Simulation summary

compound; symmetry; method; remark; result
Na2TlPSe4; I-42m; PET-OMat-S (machine-learned potential); without LO-TO splitting; highest Γ-point phonon frequency 402 1/cm
BaFeRhP2; I-4m2; PBEsol+DMFT; -; "largest long-lived d-shell local moment in the paramagnetic state 0.194 Bohr magnetons; largest instantaneous d-shell magnetic moment 1.753 Bohr magnetons; QP mass enhancement 1.216"
Na3Pd; I4/mmm; r2SCAN meta-GGA; -; "electronic density of states near the Fermi level (within about 0.2 eV) 0.350 states/eV per atom; mean Fermi speed 6.693 10⁵ m/s"
Al7NAs6; R3; r²SCAN+D3(BJ)-ATM; -; hole effective mass (harmonic mean over directions) 0.593 m_e
PdPtAgZn; I4/mmm; r2SCAN meta-GGA; -; enthalpy of formation -0.4 eV per atom
2H-YCuO2; P6_3/mmc; AM05; -; atomic volume 15 Å^3/atom
CdPt2In; Pmm2; DFT (PBEsol); -; enthalpy of formation -0.4 eV per atom
Mg3ZnSTe3; R3m; DFT (PBEsol); -; "hole effective mass (harmonic mean over directions) 0.337 m_e; VRH shear modulus G 15.46 GPa; Hill Young's modulus EH 41.38 GPa; single-crystal elastic constant C11 67.48 GPa; single-crystal elastic constant C12 31.23 GPa"